Calculated properties

formula, system, theory, remark, reaction enthalpy at 298 K [eV]
reaction Ru(MeCp)2(g) + 5 H2(g) → Ru(s) + 6 C2H4(g), -, ωB97M-V with measured sublimation enthalpies, this method missed its lab check, 1.31
reaction MoO2(acac)2(g) + 1/3 (CH3)2NNH2(g) → Mo(s) + 1/3 CH3NCH2(g) + 11/3 CH3CHO(g) + 1/3 HCN(g) + 7/3 CO(g), acac: acetylacetonate, ωB97M-V with measured sublimation enthalpies, this method missed its lab check, 3.61
reaction Rh(EtCp)(chd)(g) + 9/4 CH3CH2OH(g) → Rh(s) + 9/4 CH2CO(g) + 13/2 C2H4(g), "chd: 1,3-cyclohexadiene", ωB97M(2) with measured sublimation enthalpies, the same calculation in ωB97M-V missed its lab check, 6.48
reaction Ir(MeCp)(chd)(g) + 9/2 CH3CH2OH(g) → Ir(s) + 9/2 CH3CHO(g) + 6 C2H4(g), "chd: 1,3-cyclohexadiene", CCSD(T) with measured sublimation enthalpies, -, 4.42
reaction MoCl5(g) + 2 SiCl4(g) + 13/2 H2(g) → MoSi2(s) + 13 HCl(g), -, ωB97M(2) with measured sublimation enthalpies and rev-vdW-DF2's formation energy of the solid, the same calculation in ωB97M-V missed its lab check, 3.81